First-principles data

formula, symmetry, theory, result
Na2ZrGeO5, P21/c, DFT (r2SCAN), calculated least direct gap 4.20 eV
Y2MnCrO6, "P21/c, monoclinic", GW (G0W0@r2SCAN), calculated least direct gap 2.15 eV; calculated band gap with spin-orbit coupling 2.01 eV; quasiparticle weight at valence top 0.70; quasiparticle weight at conduction bottom 0.70
Ba3(PSe4)(PO4), "P-1, triclinic", hybrid DFT (HSE06), calculated least direct gap 2.34 eV; calculated band gap with spin-orbit coupling 2.33 eV
C11H9N5O, "P21, monoclinic", hybrid DFT (HSE06), calculated least direct gap 4.19 eV; calculated band gap with spin-orbit coupling 3.96 eV
Mn3O2F4, "C2/m, monoclinic", r2SCAN+U, calculated least direct gap 0.97 eV
NaBiSi2O6, "C2/c, monoclinic", DFT (r2SCAN), calculated least direct gap 4.26 eV; calculated band gap with spin-orbit coupling 3.80 eV
Na2Ba3Cr4F20, P21/c, hybrid DFT (HSE06), calculated least direct gap 5.48 eV
ZnSeO4, "I-4, tetragonal", DFT (r2SCAN), calculated least direct gap 4.40 eV
(NO2)ClO4, C2/c, r2SCAN+rVV10, calculated least direct gap 2.43 eV
Rb2LiPaTe4, "P2/m, monoclinic", r2SCAN+rVV10, calculated least direct gap 0.99 eV; calculated band gap with spin-orbit coupling 0.71 eV
KCdPO4, "Cmcm, orthorhombic", DFT (r2SCAN), calculated least direct gap 3.55 eV
Ag2MnSnSe4, "Pmn21, orthorhombic", r2SCAN+rVV10, calculated least direct gap 0.54 eV; calculated band gap with spin-orbit coupling 0.51 eV
BiGaTe, "Pm, monoclinic", hybrid DFT (HSE06), calculated least direct gap 1.40 eV; calculated band gap with spin-orbit coupling 0.60 eV; calculated least direct gap with spin-orbit coupling 0.77 eV
Sr3ScIrO6, R-3c, hybrid DFT (HSE06), calculated least direct gap 3.92 eV; calculated band gap with spin-orbit coupling 3.82 eV; calculated least direct gap with spin-orbit coupling 3.82 eV
C6O10N10F2, "P21/c, monoclinic", r2SCAN+rVV10, calculated least direct gap 2.54 eV
Na6PoO5, "I4mm, tetragonal", DFT (r2SCAN), calculated least direct gap 2.62 eV; calculated band gap with spin-orbit coupling 2.05 eV
Zn2Sn2Sb3As, C2, hybrid DFT (HSE06), calculated least direct gap 0.47 eV; calculated band gap with spin-orbit coupling 0.28 eV; calculated least direct gap with spin-orbit coupling 0.28 eV
C10H18CuN4O14P4, P-1, hybrid DFT (HSE06), calculated least direct gap 3.93 eV
GdCrTeO6, "P-31c, trigonal", hybrid DFT (HSE06), calculated least direct gap 4.55 eV; calculated band gap with spin-orbit coupling 4.51 eV
RbBiCuBr6, "P1, triclinic", hybrid DFT (HSE06), calculated least direct gap 1.87 eV
Cs2CdMnCl6, Fm-3m, hybrid DFT (HSE06), calculated least direct gap 3.33 eV
Cs2Ge4O7, "P-3m1, trigonal", hybrid DFT (HSE06), calculated least direct gap 4.61 eV; calculated band gap with spin-orbit coupling 4.46 eV
Rb3AlF6, "C2/m, monoclinic", DFT (r2SCAN), calculated least direct gap 7.33 eV
KZnCrF6, "P-31c, trigonal", hybrid DFT (HSE06), calculated least direct gap 5.99 eV
KCuBr3, P21/c, hybrid DFT (HSE06), calculated least direct gap 2.16 eV
C32H26N2O12, "P-1, triclinic", hybrid DFT (HSE06), calculated least direct gap 1.64 eV; calculated band gap with spin-orbit coupling 1.64 eV
Sc2InIO8, Cmmm, hybrid DFT (HSE06), calculated least direct gap 3.44 eV; calculated band gap with spin-orbit coupling 3.45 eV; calculated least direct gap with spin-orbit coupling 3.45 eV
Pb2(CO3)Br2, "P4/mbm, tetragonal", hybrid DFT (HSE06), calculated least direct gap 3.73 eV; calculated band gap with spin-orbit coupling 3.21 eV; calculated least direct gap with spin-orbit coupling 3.21 eV
Ca6AuN3Br2, "P-3m1, trigonal", hybrid DFT (HSE06), calculated least direct gap 1.60 eV; calculated band gap with spin-orbit coupling 1.49 eV; calculated least direct gap with spin-orbit coupling 1.49 eV
Cd3AsI2Cl, Pm, r2SCAN+rVV10, calculated least direct gap 1.26 eV; calculated band gap with spin-orbit coupling 1.22 eV
Mg3Cr2O8, "C2221, orthorhombic", hybrid DFT (HSE06), calculated least direct gap 2.13 eV
C4H2N3S2, "P-1, triclinic", hybrid DFT (HSE06), calculated least direct gap 0.99 eV; calculated band gap with spin-orbit coupling 0.92 eV